At the r²SCAN+rVV10 level, orthorhombic CoIn<sub>2</sub> (Fddd, no. 70) (P = 7.5 GPa) shows a density of states within about 0.4 eV of the Fermi energy of 0.813 states/eV per atom.

According to MACE-MPA-0+D3(BJ) (machine-learned potential), BaSr2Sc2O6 (I4/mmm) has a formation energy of -3.29 eV per atom.